Computed values

1. ScPO3 (R3m, No. 160): SOGGA11 bulk modulus 71 GPa
2. manganese vanadium sulfide (Mn2VS4) (C2/m, No. 12): PBEsol bulk modulus 83 GPa
3. magnesium zinc oxide (Mg2Zn5O7) (R-3m, No. 166): SevenNet-l3i5 (machine-learned potential) bulk modulus 165 GPa
4. Mn3FePt2Al6 intermetallic (I4mm, No. 107): PET-OMat-S (machine-learned potential) bulk modulus 148 GPa